clean NiSi(010) (Pnma setting, b the shortest axis), surface Si atom (bonded to 4 Ni and Si, and to N of the adsorbate; level with the adsorbate-free surface's top heavy atom) beside intact adsorbed SiH3(NMe2), coverage 0.89 per nm² by r2SCAN+rVV10 (remark: the thin slab distorts; the surface is metastable, as it has a lower form) → shortest Si–Ni bond 2.30 Å, longest Si–Ni bond length 2.61 Å, d_Si-Si 2.45 Å, substrate–adsorbate bond distance d(Si–N) 1.95 Å